Simulation summary

Compound & Case & Theory & Remark & Highest phonon wavenumber at q = 0 (without LO–TO splitting) [cm^-1] \\
\hline
Bi2Se3 & sheet & PBE & without LO-TO splitting & 177 \\